First-principles data

1. unsupported 6-cation-layer ZrO$_2$ ($\bar{1}$11) slab cleaved from the monoclinic P21/c phase, bare, doped with 1 Ta for Zr and 1 N for O per 44 Å² cell, dopants in the outermost cation layer: PBEsol on r2SCAN+rVV10 geometries (remark: the same calculation in r2SCAN+rVV10 missed its lab check) E$_{seg}$, energy with the dopant at the segregated site minus that with it at the film center -0.391 eV per Ta
2. Pca2_1 Hf$_{0.5}$Zr$_{0.5}$O$_2$ (100) slab in vacuum (6 cation layers), polar axis c, Hf and Zr in alternate planes, 1×2 cell, bare, doped with 1 Ta for Hf and 1 N for O per 51 Å² cell, dopants in the second cation layer at the face with the lower vacuum level before doping: r2SCAN on r2SCAN+rVV10 geometries (remark: the same calculation in r2SCAN+rVV10 missed its lab check; the doped film is only metastable; the doped film is only metastable with the dopants in the middle) E$_{seg}$, energy with the dopant at the segregated site minus that with it at the film center -0.161 eV per Ta